DFT results

Within PBEsol, chalcopyrite CuAlS2 (I-42d, tetragonal) (+2% uniaxial strain along [001]) is found to have an elastic strain energy of 1.439 meV per atom and an applied uniaxial stress (σ > 0 for tension) of 1.307 GPa. Within PET-MAD-S 1.6 (machine-learned potential), Mg3ZnO4 (Pm-3m, cubic) (+2% biaxial strain in the (001) plane, other dimensions held) is found to have an elastic strain energy of 8.323 meV per atom and an avg. in-plane stress (+ = tension) of 6.692 GPa. Within r2SCAN, wurtzite ZnTe (P63mc, hexagonal) (+2% biaxial strain in the (11-20) plane) is found to have an elastic strain energy of 6.785 meV per atom and an avg. in-plane stress (+ = tension) of 1.875 GPa. Within MACE-MPA-0 (machine-learned potential), KRb3Ag4Se4 (I4mm) (+5.4% shear strain between [001] and [110]) is found to have an elastic strain energy of 2.348 meV per atom and a shearing stress of 0.499 GPa. Within r²SCAN+SOC, antiperovskite Ca3SnO (-4.5% uniaxial strain along [111]) is found to have an elastic strain energy of 18.81 meV per atom and an applied uniaxial stress (σ > 0 for tension) of -6.184 GPa. Within r²SCAN+D3(BJ), BaAgGa3 (I4mm, tetragonal) (+1.6% biaxial strain in the (001) plane) (remark: doubtful) is found to have an elastic strain energy of 2.332 meV per atom. Mg5ZnO6 (R32, rhombohedral) (-0.5% biaxial strain in the (0001) plane) was studied in PET-OMat-S (machine-learned potential), where its elastic strain energy equals 0.435 meV per atom and its avg. in-plane stress (+ = tension) equals -1.226 GPa. D022 VPd3 (I4/mmm, tetragonal) (-1% biaxial strain in the (001) plane) was studied in HISS (remark: doubtful), where its elastic strain energy equals 1.803 meV per atom and its avg. in-plane stress (+ = tension) equals -1.984 GPa. RbNaS (P4/nmm, tetragonal) (+1% uniaxial strain along [001], other dimensions held) was studied in PET-MAD-S 1.6 (machine-learned potential), where its elastic strain energy equals 0.309 meV per atom and its applied uniaxial stress (σ > 0 for tension) equals 0.351 GPa. Within SevenNet-l3i5+D3(BJ) (machine-learned potential), PbTa2O6 (P4/mmm) (+2.25% uniaxial strain along [001], other dimensions held) is found to have an elastic strain energy of 7.212 meV per atom and an applied uniaxial stress (σ > 0 for tension) of 6.928 GPa. Al2Se5 (I4/m, tetragonal) (-0.5% biaxial strain in the (001) plane) was studied in r²SCAN+D3(BJ)-ATM, where its elastic strain energy equals 0.196 meV per atom and its avg. in-plane stress (+ = tension) equals -0.261 GPa. Cd3HgS2Se2 (R3m, rhombohedral) (+1% biaxial strain in the (10-10) plane) was studied in Stillinger-Weber (force field), where its elastic strain energy equals 1.850 meV per atom and its avg. in-plane stress (+ = tension) equals 1.112 GPa. LaBiAl2O6 (Imm2, orthorhombic) (-1.5% uniaxial strain along [100]) was studied in PBEsol, where its elastic strain energy equals 2.442 meV per atom and its applied uniaxial stress (σ > 0 for tension) equals -4.885 GPa. AlAsSiSe (P3m1, trigonal) (+2% uniaxial strain along [11-20], other dimensions held) was studied in rVV10, where its elastic strain energy equals 3.298 meV per atom and its applied uniaxial stress (σ > 0 for tension) equals 2.078 GPa. Within optB88-vdW, RbAu3Si (R3m) (+0.5% biaxial strain in the (11-20) plane) is found to have an elastic strain energy of 0.320 meV per atom and an avg. in-plane stress (+ = tension) of 0.432 GPa. Within PBEsol, kesterite-type Cu2ZnSnS4 (+2.4% biaxial strain in the (001) plane, other dimensions held) is found to have an elastic strain energy of 11.28 meV per atom and an avg. in-plane stress (+ = tension) of 3.666 GPa. Within PET-MAD-S 1.6+D3(BJ) (machine-learned potential), Hg3ZnTe4 (Pm, monoclinic) (-1.2% uniaxial strain along [100]) is found to have an elastic strain energy of 0.947 meV per atom and an applied uniaxial stress (σ > 0 for tension) of -0.767 GPa. Within rVV10, AgNCO (Cmcm, orthorhombic) (-2% biaxial strain in the (100) plane) is found to have an elastic strain energy of 0.713 meV per atom and an avg. in-plane stress (+ = tension) of -0.355 GPa. Within PBEsol, SrCu2O2 (I41/amd, tetragonal) (+1.5% biaxial strain in the (001) plane) is found to have an elastic strain energy of 1.613 meV per atom and an avg. in-plane stress (+ = tension) of 1.365 GPa. Within r2SCAN, antiperovskite Sr3SnO (Pm-3m) (+1.6% uniaxial strain along [001]) is found to have an elastic strain energy of 1.801 meV per atom and an applied uniaxial stress (σ > 0 for tension) of 1.295 GPa. Ba3CaTe4 (Cmmm, orthorhombic) (+2% biaxial strain in the (001) plane, other dimensions held) was studied in PBEsol, where its elastic strain energy equals 7.365 meV per atom and its avg. in-plane stress (+ = tension) equals 1.438 GPa. CuAu-ordered CuInS2 (+1% biaxial strain in the (001) plane) was studied in LDA, where its elastic strain energy equals 1.071 meV per atom and its avg. in-plane stress (+ = tension) equals 0.825 GPa. Within LDA, RbAlPH (P63mc, hexagonal) (-3% biaxial strain in the (0001) plane) is found to have an elastic strain energy of 14.39 meV per atom and an avg. in-plane stress (+ = tension) of -3.673 GPa. Within r2SCAN, hexagonal WSi2 (P6222, hexagonal) (-0.5% uniaxial strain along [1-100]) is found to have an elastic strain energy of 0.438 meV per atom and an applied uniaxial stress (σ > 0 for tension) of -2.116 GPa.